ordered Sc₀.₇₅Ga₀.₂₅N (P4/mmm)
functional: GW (G0W0 from PBE)
calculated band gap: 1.20 eV

ZrGeO₄ (Cmmm)
functional: DFT (PBE)
calculated band gap: 1.32 eV

TiCu (P6̄m2), at 5 GPa
functional: SCAN
calculated band gap: 0.00 eV

ordered RuGe₀.₇₅Si₀.₂₅ (R3)
functional: GW (G0W0 from PBEsol)
remark: doubtful: the step to a band edge, which was taken from another method's bands, may not hold here
calculated band gap: 0.29 eV

InGaBAs₃ (P3m1)
functional: SCAN
calculated band gap: 0.00 eV

Zn2SO (Cm), +1.5% shear strain between [001] and [100]
functional: DFT (PBE)
calculated band gap: 1.31 eV
experiment: ZnO0.5S0.5 (alloy): band gap 2.6 eV (film)

LaNiIn₂ (Cmmm)
functional: revPBE
calculated band gap: 0.00 eV

PtNiAl₂ (P2₁), +1.6% biaxial strain in the (010) plane, other dimensions held
functional: SCAN
calculated band gap: 0.00 eV